Simulation summary

compound, space group, method, result
trigonal AuNb₂Se₄, P3m1, r²SCAN+rVV10, reflectance at a wavelength of 450 nm 44 %; reflectance at a wavelength of 550 nm 40 %; reflectance at a wavelength of 633 nm 37 %; reflectance at a wavelength of 650 nm 36 %
hexagonal BaCa₂Y₆O₁₂, P6̄, DFT-r2SCAN, minimum Y–O interatomic distance 2.19 Å; minimum Ca–O interatomic distance 2.46 Å; minimum Ba–O interatomic distance 2.75 Å
rhombohedral Ba₂MgRe₂N₆, R3̄m, DFT-r2SCAN, calculated Eg (direct) 2.06 eV; calculated energy gap including spin-orbit interaction 1.73 eV
tetragonal Sr₂Pt₄AuGe₃, P4̄m2, DFT-r2SCAN, width of the energy range where the principal components of Re ε differ in sign 0.00 eV; average interband ε₂ between 800 and 2500 nm 33
RbCoF4, P-1, r²SCAN+U, largest local spin moment inside an integration sphere 3.05 μ_B
Y11Pt4Ga9, Cmmm, DFT-r2SCAN, average Bader volume of Y 16.4 Å3; average Bader volume of Pt 26.9 Å3; average Bader volume of Ga 27.0 Å3
monoclinic Pb₂CrO₄(TeO₃), P2₁/c, DFT-r2SCAN, calculated bandgap 2.4 eV
Sc3Zr3TaN8, R-3m, DFT-r2SCAN, Fermi-level DOS projected onto Sc 3d orbitals (per eV per Sc atom) 0.23; Fermi-level DOS projected onto Zr 4d orbitals (per eV per Zr atom) 0.33; Fermi-level DOS projected onto Ta 5d orbitals (per eV per Ta atom) 0.12; Fermi-level DOS projected onto N 2p orbitals (per eV per N atom) 0.057
rhombohedral AuZnSn₂, R3m, DFT-r2SCAN, interband contribution to ε2 at 0.5 eV 62; interband contribution to ε2 at 0.75 eV 29; interband contribution to ε2 at 1 eV 36; interband contribution to ε2 at 1.25 eV 38; interband contribution to ε2 at 1.5 eV 26; interband contribution to ε2 at 2 eV 26
monoclinic Li₂Ca₃MgSi₂N₆, C2/m, DFT-r2SCAN, conduction-band effective mass along b 0.36 mₑ; electron effective mass at 8° from the normal to the bc plane 3.5 mₑ; electron mass 8° off the c-axis 16 mₑ
monoclinic Tl₂Ni(CN)₄, P2₁/c, DFT-r2SCAN, C 2p PDOS per atom integrated over occupied states 2.5; DOS-weighted average of E − E_VBM over occupied C 2p states -3.71 eV; N 2p PDOS per atom integrated over occupied states 3.6; DOS-weighted average of E − E_VBM over occupied N 2p states -3.11 eV
cubic Ti₂IrCu, Fm3̄m, DFT-r2SCAN, wavelength of the reflectance dip 620 nm; reflectance at the local minimum of the reflection spectrum 37 %
orthorhombic CrRh₆In₅, Cmmm, DFT-r2SCAN, Vzz(Cr) 1.28 ×10²¹ V/m²; chromium electric field gradient (EFG) asymmetry parameter 0.30; abs(CQ) for Cr 4.64 MHz; highest-frequency Cr NQR line 2.36 MHz
monoclinic Ag₃Au₇Zn₂, P2/m, DFT-r2SCAN, minimum Au–Zn interatomic distance 2.50 Å; minimum Ag–Au interatomic distance 2.76 Å; closest Ag–Ag contact distance 2.86 Å
LaYAlSi, Amm2, DFT-r2SCAN, electronic DOS at the Fermi energy 0.51 per eV per atom
tetragonal C₂₄H₂₈LiN₈PrS₄, I4̄, r²SCAN+rVV10, energy offset between the first and second valence bands 0.04 eV